Computed values

Q: What does SevenNet-0 (machine-learned potential) give for rhombohedral Mg2Ti3GaO8 (space group R-3m) (remark: without LO-TO splitting)?
A: The highest-frequency Γ mode without LO–TO splitting is 601 cm-1.

Q: What does PBEsol give for FeAu2Ga (space group Fm-3m) (remark: not the ground state; without LO-TO splitting)?
A: The highest-frequency Γ mode without LO–TO splitting is 154 cm-1.

Q: What does MACE-MPA-0 (machine-learned potential) give for hexagonal Zr2FeSi3 (space group P63/mmc) (remark: without LO-TO splitting)?
A: The highest-frequency Γ mode without LO–TO splitting is 337 cm-1.

Q: What does PBEsol give for tetragonal MgBeZn2S4 (space group I-42m) (remark: without LO-TO splitting)?
A: The highest-frequency Γ mode without LO–TO splitting is 527 cm-1.

Task: estimate the PBEsol result for tetragonal SrAuP (space group I-4m2) (remark: without LO-TO splitting).
Answer: highest-frequency Γ mode without LO–TO splitting 309 cm-1

Q: What does MACE-MPA-0 (machine-learned potential) give for CuZn4O5 (space group Immm) (remark: without LO-TO splitting)?
A: The highest-frequency Γ mode without LO–TO splitting is 462 cm-1.

Q: What does PET-OMat-S (machine-learned potential) give for Sc4PtAg2Ga (space group R-3m) (remark: without LO-TO splitting)?
A: The highest-frequency Γ mode without LO–TO splitting is 218 cm-1.

Task: estimate the r²SCAN+D3(BJ) result for triclinic C4H6Cl10Si4 (space group P-1) (at 8 GPa) (remark: without LO-TO splitting).
Answer: highest-frequency Γ mode without LO–TO splitting 3134 cm-1

Q: What does PBEsol give for hexagonal In4SiC4 (space group P63mc) (remark: without LO-TO splitting)?
A: The highest-frequency Γ mode without LO–TO splitting is 747 cm-1.

Q: What does PET-OMat-S (machine-learned potential) give for tetragonal CdHgSi2P4 (space group I-4) (remark: without LO-TO splitting)?
A: The highest-frequency Γ mode without LO–TO splitting is 461 cm-1.

Q: What does SevenNet-l3i5 (machine-learned potential) give for monoclinic Pd5Si (space group C2/m) (remark: without LO-TO splitting)?
A: The highest-frequency Γ mode without LO–TO splitting is 348 cm-1.

Task: estimate the PBEsol result for trigonal Ag2ClI (space group P3m1) (+1.5% uniaxial strain along [11-20], other dimensions held) (remark: without LO-TO splitting).
Answer: highest-frequency Γ mode without LO–TO splitting 182 cm-1

Q: What does HSE06 give for tetragonal VIrCoGe (space group P4mm) (remark: without LO-TO splitting)?
A: The highest-frequency Γ mode without LO–TO splitting is 348 cm-1.

Q: What does rVV10 give for PCl5 (space group P21/c) (remark: without LO-TO splitting)?
A: The highest-frequency Γ mode without LO–TO splitting is 534 cm-1.

Task: estimate the PET-OMat-S (machine-learned potential) result for monoclinic Ir3Co4Ag (space group Cm) (remark: without LO-TO splitting).
Answer: highest-frequency Γ mode without LO–TO splitting 291 cm-1

Task: estimate the SevenNet-0 (machine-learned potential) result for rhombohedral Ta3W4 (space group R3m) (remark: without LO-TO splitting).
Answer: highest-frequency Γ mode without LO–TO splitting 161 cm-1